First-principles data

r2SCAN+D3(BJ) run on ordered In₀.₂₅Ga₀.₁₂₅Al₀.₆₂₅N [Cm, No. 8], neutral missing N atom (v(N)) (site 3 of 8), 32-atom host supercell, chemical potentials taken from the elemental phases (remark: doubtful: it includes the strain energy of another functional's geometry) finished: defect formation energy = 4.91 eV
r2SCAN+D3(BJ)-ATM run on AgPdSc₂ [P4/mmm, No. 123], neutral Sc on the Ag site (Sc(Ag)), 32-atom host supercell, chemical potentials taken from the elemental phases finished: defect formation energy = 1.20 eV
r2SCAN+D4 run on CdHg2S3 [I-4m2], neutral Hg-on-S antisite (next to 4 Hg), 30-atom cell, from the pure elements finished: defect formation energy = 2.43 eV
HSE06 run on YLa₃Ba₄Te₈ [R3̄m, No. 166], neutral La self-interstitial (Laᵢ), 32-atom host supercell, chemical potentials taken from the elemental phases (remark: doubtful: it includes the strain energy of another functional's geometry) finished: defect formation energy = 2.88 eV
MACE-MPA-0 (machine-learned potential) run on dicalcium nitride [R3̄m, No. 166], neutral interstitial O (Oᵢ), 36-atom cell, N-rich growth conditions finished: defect formation energy = -4.97 eV
r2SCAN+SOC run on ordered W₀.₂₅Mo₀.₇₅ [Pm3̄n, No. 223], neutral W on the Mo site (W(Mo)), 32-atom cell, W-rich growth conditions (remark: doubtful: it includes the strain energy of another functional's geometry) finished: defect formation energy = 0.14 eV
vdW-DF3-opt2 run on YPt2Ge2 [P4/nmm], neutral Ge vacancy (5-fold site), 30-atom cell, from the pure elements (remark: doubtful: it includes the strain energy of another functional's geometry) finished: defect formation energy = 1.53 eV
PET-OMAD-S (machine-learned potential) run on ordered Ta₁.₅Nb₀.₅VC₃ [P3m1, No. 156], neutral missing C atom (Va(C)) (site 1 of 6), 48-atom host supercell, chemical potentials taken from the elemental phases finished: defect formation energy = 0.23 eV
r2SCAN run on Nb₂ScMgN₄ [P2/m, No. 10], neutral missing Sc atom (v(Sc)), 32-atom host supercell, chemical potentials taken from the elemental phases finished: defect formation energy = 4.22 eV
r2SCAN run on ScNa₂KI₆ [R3, No. 146], neutral missing I atom (v(I)) (site 1 of 2), 30-atom host supercell, chemical potentials taken from the elemental phases finished: defect formation energy = 2.94 eV
r2SCAN+SOC run on Ga2TeS, neutral Ga-on-S antisite in a sheet, 48-atom cell, from the pure elements (remark: doubtful: it includes the strain energy of another functional's geometry) finished: defect formation energy = 2.63 eV
PET-OMat-S (machine-learned potential) run on Ga₃Fe₃Mn₂ [Pmmm, No. 47], neutral interstitial C (Cᵢ), 32-atom host supercell, chemical potentials taken from the elemental phases finished: defect formation energy = -0.09 eV